Within r2SCAN, ZnP2O6 (space group Cc) is found to have a r2SCAN gap without the coupling of 5.65 eV.